{"formula": "m-O2Zr", "case": "H in an interstitial position next to Cl incorporated on the O sublattice (H(i)–Cl(O)), charge +1, spin 1/2, on the O site with 3 Zr at a mean 2.09 Å, about C1 symmetry, nucleus: Zr with 6 O at 2.11 to 2.27 Å and 1 Cl at 2.44 Å, with the most spin", "xc": "r2SCAN on HSE06 geometries", "remark": "this charge is never the stable one", "net spin on the atom (in its Voronoi cell) [electrons]": 0.397}
{"formula": "4H-CSi", "case": "Rh in an interstitial position (Rh(i)), 4H polytype, charge +2, spin 1/2, about Cs symmetry, nucleus: Si with 4 C at 1.85 to 1.94 Å, 2.65 Å from the atom with the most spin", "xc": "PBEsol on HSE06 geometries", "net spin on the atom (in its Voronoi cell) [electrons]": 0.007}
{"formula": "Si", "case": "N in an interstitial position next to substitutional S (N(i)–S(Si)), charge 0, spin 1/2, about Cs symmetry, nucleus: Si with 4 Si at 2.36 to 2.37 Å, 3.8 Å from the atom with the most spin, mean of 2 alike", "xc": "DD-PBE0 on HSE06 geometries", "remark": "the cell is far too small for this state", "net spin on the atom (in its Voronoi cell) [electrons]": 0.015}
{"formula": "beta-Si3N4", "sg": "P63/m", "case": "Pd on Si's site, charge -1, spin 3/2, about Cs symmetry, nucleus: Si with 4 N at 1.68 to 1.74 Å, 3.09 Å from the atom with the most spin", "xc": "DD-PBE0 on HSE06 geometries", "remark": "the ground state is unsure", "net spin on the atom (in its Voronoi cell) [electrons]": 0.014}
{"formula": "GaN", "case": "F in an interstitial position next to Ca incorporated on the Ga sublattice (F(i)–Ca(Ga)), charge -1, spin 1/2, about C1 symmetry, nucleus: F with 3 Ga at 2.00 to 2.19 Å, 1 Ca at 2.19 Å and 1 N at 2.25 Å, part of the defect, 2.25 Å from the atom with the most spin", "xc": "r2SCAN on HSE06 geometries", "net spin on the atom (in its Voronoi cell) [electrons]": 0.040}
{"formula": "sinoite (N2OSi2)", "case": "N-on-O antisite defect next to F incorporated on the O sublattice (NO–FO), charge +1, spin 1/2, about Cs symmetry, nucleus: F with 2 Si at 1.78 to 1.79 Å, part of the defect, 3.04 Å from the atom with the most spin", "xc": "PBEsol on HSE06 geometries", "net spin on the atom (in its Voronoi cell) [electrons]": -0.001}
{"formula": "zinc-blende GaAs", "sg": "F-43m", "case": "interstitial Ir, charge +2, spin 1/2, about Cs symmetry, nucleus: Ga with 4 As at 2.44 to 2.47 Å, 4.1 Å from the atom with the most spin, mean of 2 alike", "xc": "PBEsol on HSE06 geometries", "net spin on the atom (in its Voronoi cell) [electrons]": 0.025}
{"formula": "polar orthorhombic HfO2", "sg": "Pca2_1", "case": "native O interstitial next to Zr incorporated on the Hf sublattice (O(i)–Zr(Hf)), charge -1, spin 1/2, about C1 symmetry, nucleus: Hf with 8 O at 2.06 to 2.48 Å, 2.1 Å from the atom with the most spin", "xc": "HSE06", "remark": "this charge is never the stable one; the electron may be partly the host's own", "net spin on the atom (in its Voronoi cell) [electrons]": -0.013, "net s spin on the atom (in its PAW sphere) [electrons]": -0.001, "net p spin on the atom (in its PAW sphere) [electrons]": -0.001, "net d spin on the atom (in its PAW sphere) [electrons]": -0.012}
{"formula": "zinc-blende Si0.5Ge0.5", "case": "W in an interstitial position (W(i)), an ordered alloy, charge +1, spin 1/2, about C3v symmetry, nucleus: W with 4 Si at 2.44 to 2.52 Å and 6 Ge at 2.79 to 2.87 Å, part of the defect and with the most spin", "xc": "HSE06", "remark": "sensitive to the k-mesh", "net spin on the atom (in its Voronoi cell) [electrons]": 0.404, "net s spin on the atom (in its PAW sphere) [electrons]": 0.027, "net p spin on the atom (in its PAW sphere) [electrons]": 0.001, "net d spin on the atom (in its PAW sphere) [electrons]": 0.329}
{"formula": "diamond (C)", "case": "substitutional Mg next to substitutional As (MgC–AsC), charge 0, spin 1/2, about C3v symmetry, nucleus: C with 4 C at 1.52 to 1.55 Å, 2.79 Å from the atom with the most spin, mean of 3 alike", "xc": "r2SCAN on HSE06 geometries", "net spin on the atom (in its Voronoi cell) [electrons]": 0.013}
{"formula": "ordered Hf0.5Zr0.5O2", "sg": "Pc", "case": "O-site vacancy next to Y incorporated on the Zr sublattice (VO–YZr), polar orthorhombic phase, Hf and Zr in alternate (001) planes, charge 0, spin 1/2, on the O site with 1 Hf and 2 Zr at a mean 2.11 Å, about C1 symmetry, nucleus: Hf with 7 O at 2.04 to 2.27 Å, 3.52 Å from the atom with the most spin", "xc": "r2SCAN on HSE06 geometries", "net spin on the atom (in its Voronoi cell) [electrons]": 0.006}
{"formula": "rutile O2Sn", "case": "vanadium incorporated on the Sn sublattice, charge 0, spin 1/2, about D2h symmetry, nucleus: V with 6 O at 1.95 to 1.97 Å, part of the defect and with the most spin", "xc": "r2SCAN on HSE06 geometries", "net spin on the atom (in its Voronoi cell) [electrons]": 1.006}
{"formula": "GaP", "case": "P-on-Ga antisite defect (PGa), charge -1, spin 1/2, about C3v symmetry, nucleus: Ga with 4 P at 2.35 to 2.37 Å, 3.11 Å from the atom with the most spin, mean of 3 alike", "xc": "r2SCAN on HSE06 geometries", "net spin on the atom (in its Voronoi cell) [electrons]": 0.004}
{"formula": "cubic O3Y2", "case": "Hf incorporated on the Y sublattice next to Ge incorporated on the Y sublattice (HfY–GeY), charge -1, spin 1/2, on the Y site with 6 O at a mean 2.28 Å and the Y site with 6 O at a mean 2.28 Å, about C1 symmetry, nucleus: Y with 6 O at 2.20 to 2.35 Å, 3.42 Å from the atom with the most spin", "xc": "PBEsol on HSE06 geometries", "net spin on the atom (in its Voronoi cell) [electrons]": 0.059}
{"formula": "Ge", "case": "substitutional Co (CoGe), at the measured lattice, charge -2, spin 3/2, about Td symmetry, nucleus: Ge with 1 Co at 2.35 Å and 3 Ge at 2.45 Å, 2.35 Å from the atom with the most spin, mean of 4 alike", "xc": "DD-PBE0 on HSE06 geometries", "net spin on the atom (in its Voronoi cell) [electrons]": 0.054}
{"formula": "OZn", "case": "Rh incorporated on the Zn sublattice (RhZn), charge +1, spin 1, about C3v symmetry, nucleus: Rh with 5 O at 2.04 to 2.08 Å, part of the defect and with the most spin", "xc": "DD-PBE0 on HSE06 geometries", "net spin on the atom (in its Voronoi cell) [electrons]": 1.444}